Simulation summary

O(ads) on Rh(211) with 1.7 C5H4Et(ads) per nm² already present, 1.78 nm² cell | RPBE//rev-vdW-DF2 (remark: the same calculation in rev-vdW-DF2 missed its lab check on clean surfaces; the clean surface's cell may differ in width) | adsorption energy relative to that on the clean surface (positive = destabilized): -0.19 eV
rutile GeO2, gold at the germanium position, charge -1, spin 1, about D2h symmetry, nucleus: Ge with 6 O at 1.84 to 1.91 Å, 3.44 Å from the atom with the most spin, mean of 4 alike | r²SCAN on HSE06 geometries (remark: the isotropic part lacks core polarization) | ⁷³Ge Fermi contact hyperfine interaction: -0.77 MHz | ⁷³Ge axial hyperfine parameter b (defined by A∥ = a + 2b): -0.12 MHz
ZrF4(100) in the β phase, ligand transfer F* + HCOOH → HCOO* + HF, which hands HCOO to a top Zr atom (originally bonded to 6 F), 1.54 nm² cell | RPBE//r²SCAN+rVV10 (remark: not checked against measurements; the product has a lower form) | E_rxn, isolated reactants to isolated products: 0.72 eV | desorption energy (E_des) of the gas-phase product: 0.10 eV
amorphous In-Ga-Zn oxide (In:Ga:Zn = 3:2:1), H atom (neighbours Ga at 1.57 Å (which has 3 O), Zn at 1.93 Å (4 O); nearest O at 2.43 and 2.63 Å) at an O vacancy with one H 3.4 Å away (charge 0; as H on metal; the missing O was bonded to 1 Ga and 3 Zn; the metals nearest to the vacant site are Zn at 1.7 Å, Ga at 1.8 Å, Zn at 2.0 Å, In at 3.2 Å and Ga at 3.5 Å) | LAK on r²SCAN geometries (remark: a learned potential made the glass; this form is never the stable one in HSE06) | l = 0 component of the spin population in the atom's PAW augmentation sphere: 0.001 electrons
β-Si3N4 (space group P63/m, hexagonal), hafnium at the silicon position paired with magnesium at the silicon position, charge -1, spin 1/2, about Cs symmetry, nucleus: Si with 4 N at 1.69 to 1.72 Å, 1.69 Å from the atom with the most spin | PBEsol on HSE06 geometries (remark: the isotropic part lacks core polarization) | isotropic HFCC of ²⁹Si: 20.1 MHz | axial component b of the ²⁹Si hyperfine tensor (A∥ = a + 2b): 0.59 MHz
adsorbed SiCl3I on the Mo–Si-terminated t-MoSi2(110) surface (t = tetragonal) | detailed balance with unit sticking on optB88-vdW//rev-vdW-DF2 (remark: the same calculation in rev-vdW-DF2 missed its lab check on binding energies) | log10 of the thermal desorption rate constant k_des in s⁻¹ at 200 °C: -7.4 | log10 of the thermal desorption rate constant k_des in s⁻¹ at 300 °C: -3.3 | log10 of the thermal desorption rate constant k_des in s⁻¹ at 400 °C: -0.4
(-111)-oriented monoclinic ZrO2 after surface hydroxylation (4.5 × 10¹⁴ OH/cm² in bridging sites), surface Zr atom (bonded to 7 O, and to O of the adsorbate; 1.7 Å below the adsorbate-free surface's top heavy atom) beside intact adsorbed Si(OEt)4, coverage 0.75 per nm² | r²SCAN ΔSCF on r²SCAN+rVV10 geometries (remark: its lab check passed, but had no case like this; its calibration, in a metal, may not carry over; a bond of the surface opens; less sure for a transition metal in a compound) | Zr 3d5/2 BE (vs. E_vac of the adsorbate-free surface, one-point calibration to experiment): 186.40 eV
4H-SiC, magnesium at the silicon position paired with interstitial carbon, on the quasi-cubic site of Si, net spin 0 μB at charge 0 and 1 μB at charge -1 | HSE06 + one-dimensional multiphonon theory (remark: other routes probably dominate; such values missed their lab check badly, and real capture can be far faster) | direct MPE hole capture cross section at room temperature (initial charge -1): 6.1e-21 cm² | direct MPE hole capture cross section at 150 K (initial charge -1): 8.6e-21 cm² | direct MPE hole capture cross section at 450 K (initial charge -1): 7.7e-21 cm² | hole trapping coefficient at room temperature via direct multiphonon emission, trap charge state -1 prior to capture: 5.5e-14 cm³/s | apparent activation energy Eσ for hole capture at charge -1, from the cross-section near 300 K: 0.00 eV
clean InAs(110) surface, reaction Te(C2H5)2(g) → TeC2H5* + C2H5* (dissociative adsorption; TeC2H5 goes to the In atom and C2H5 to the As atom) at two bonded surface atoms (bare In and bare As), 1.57 nm² cell | ωB97M-V//r²SCAN+rVV10 (remark: not checked against measurements) | E_ads of the unreacted molecule (negative = bound): -1.38 eV | energy of the product relative to the separated reactants: -1.62 eV
hydroxylated α-Al2O3(0001) with a bridging OH density of 15.3 nm⁻², band of the bend of OH bonded to two Al and Hf (the higher in wavenumber of 2 such; one mode per cell) at the reacting site after the step O-H* + O-Hf(OH)3* → (O)2Hf(OH)2* + H2O (earlier: HfCl4 binds at O-H and loses Cl as HCl, then H2O replaces the grafted group's Cl with OH, releasing HCl (three times)), 1.4 nm² cell | PBEsol (remark: not checked against measurements; the product may have lower forms) | infrared band strength per cell for out-of-plane polarisation: 33 km/mol
MgO (space group Fm-3m), Na on Mg's site next to Na on Mg's site, charge 0, spin 1, about D2h symmetry, nucleus: Mg with 6 O at 2.07 to 2.20 Å, 4.5 Å from the atom with the most spin, mean of 4 alike | DD-PBE0 on HSE06 geometries (remark: HSE06, which gave the structure, may spread the hole too far; the isotropic part lacks core polarization) | isotropic part of the ²⁵Mg hyperfine tensor: 0.43 MHz | ²⁵Mg axial hyperfine parameter b (A∥ = a + 2b): -0.10 MHz
fluorinated (110) surface of rutile SnO2 bearing 9.3 F atoms per nm², reaction Sn* + 4 F* + Ga(NMe2)3(g) → Sn vacancy + SnF3(NMe2)(g) + GaF(NMe2)2(g) at a top Sn atom (originally bonded to 5 O and 1 F), 1.29 nm² cell | r²SCAN+rVV10 (remark: this method missed its lab check on which materials etch; sensitive to the slab's thickness) | overall ΔE per removed atom: 5.55 eV
Ru(0001) slab with H adatoms in threefold fcc sites at full monolayer coverage, C atom (in a molecule with no bond to the surface; bonded to H, 2 C and Hf; one of 5 alike) of intact adsorbed HfCp(NMe2)3, coverage 0.99 per nm² | r²SCAN ΔSCF on r²SCAN+rVV10 geometries (remark: not checked against measurements; at best metastable, as a reacted form is lower) | initial-state part of the C 1s shift (relative to C bonded to H, 2 C and Hf in gaseous HfCp(NMe2)3, after adding the adsorbate-free surface's work function): 0.75 eV
a-HfO2/a-SiO2 stack, interstitial H (charge +1; 1.3 Å into the amorphous HfO2 from the interface; nearest its centre are H at 0.0 Å, O at 1.0 Å and O at 2.4 Å) in a stack | PBEsol on HSE06 geometries (remark: atoms' shifts narrowly missed their lab check; one small model of the interface; includes a wider rearrangement of the stack) | initial-state O 1s binding energy shift due to the defect, for a single atom 1.0 Å from the defect centre: 1.05 eV | initial-state O 1s binding energy shift due to the defect, for a single atom 2.4 Å from the defect centre: 0.41 eV | initial-state O 1s binding energy shift due to the defect, for a single atom 2.6 Å from the defect centre: 0.34 eV | change in Hf 4f binding energy on introducing the defect (initial-state model, single atom, lower in value of 2 kinds of site 2.7 Å from the defect centre): 0.16 eV | defect-induced chemical shift of the hafnium 4f binding energy (initial state, one atom, higher-valued of 2 environments at 2.7 Å from the defect centre): 0.27 eV | defect-induced initial-state O 1s binding-energy shift averaged over 2 atoms 3.1 Å from the defect center (lower-valued of 2 site types at that distance): -0.15 eV
alpha-quartz SiO2 (space group P3221, trigonal), carbon at the oxygen position paired with zirconium at the silicon position, charge +1, spin 1/2, about C1 symmetry, nucleus: Si with 4 O at 1.59 to 1.65 Å, 2.73 Å from the atom with the most spin | DD-PBE0 on HSE06 geometries (remark: a lower, rearranged state exists) | N↑ − N↓ in the atom's Voronoi cell: 0.006 electrons
CoSi2 (space group Fm-3m, cubic), Pd randomly substituted for Co, 12.1 per 100 lattice sites, or 36% of the Co sites | PBEsol | theoretical density: 5.40 g/cm³ | volume dilatation referred to a perfect lattice of as many sites (uncertain by no less than 0.5 percentage points): 8.5 %